Q: What does r²SCAN+rVV10 give for triclinic Y[B(OH)4](SO4)·2H2O in P-1, no. 2?
A: The field gradient Vzz (S) is -0.70 ×10²¹ V/m², the field gradient's asymmetry (S) is 0.18, the quadrupole coupling size (S) is 1.18 MHz and the highest NQR line (S) is 0.594 MHz.

Task: estimate the HSE06 result for monoclinic Na3MnRh2S6 in C2/m, no. 12.
Answer: calculated band gap 0.99 eV

Q: What does r2SCAN give for tetragonal CaLa2Rh2 in P4/mbm, no. 127?
A: The reflectance (450 nm) is 57 %, the reflectance (550 nm) is 52 %, the reflectance (633 nm) is 54 % and the reflectance (650 nm) is 56 %.

Q: What does r²SCAN+U give for rhombohedral Ba7Mn(BO3)6 in R-3, no. 148?
A: The site moments (Mn) is 2.77 μB.

Q: What does r²SCAN+rVV10 give for cubic Sr4P in Pm-3m, no. 221?
A: The plasma frequency is 1.53 eV, the rms Fermi velocity is 2.60 ×10⁵ m/s, the resistivity times mean free path is 61.1 ×10⁻¹⁶ Ω m² and the spin polarisation of current is -48 %.

Task: estimate the r2SCAN result for Sc6Ni5Ru in Cmmm.
Answer: interband ε2 (3 eV) 12 and interband ε2 (5 eV) 11

Task: estimate the HSE06 result for monoclinic CsSeS2 in C2/c, no. 15.
Answer: calculated band gap 0.00 eV

Task: estimate the r2SCAN result for cubic cesium manganese(II) hexacyanoferrate(II) in Fm-3m, no. 225.
Answer: electrons per atom (filled shells, C 2p) 2.5, band centre from the valence band top (filled shells, C 2p) -4.78 eV, electrons per atom (filled shells, N 2p) 3.8 and band centre from the valence band top (filled shells, N 2p) -4.58 eV